{"compound": "amorphous InGaZnO4 with a low mass density of 5.24 g cm⁻³", "system": "O atom (neighbours Zn at 1.97 Å (which has 4 O), Zn at 1.98 Å (4 O), In at 2.15 Å (5 O), In at 2.22 Å (6 O); 2.53 Å from the defect) at an O vacancy (charge +1; the missing O was bonded to 2 In and 1 Zn; nearest metals In at 2.0 Å, In at 2.0 Å, Zn at 2.2 Å, Zn at 3.1 Å and Ga at 3.1 Å)", "method": "DFT-r2SCAN", "remark": "not checked against measurements; a learned potential made the glass; this form is never the stable one in HSE06", "oxygen-17 isotropic hyperfine coupling (HFC) [MHz]": -65.3, "smallest-magnitude ¹⁷O A-tensor principal component [MHz]": -54.3, "principal ¹⁷O HFCC (middle in magnitude) [MHz]": -54.4, "¹⁷O HFC tensor principal value of greatest magnitude [MHz]": -87.2}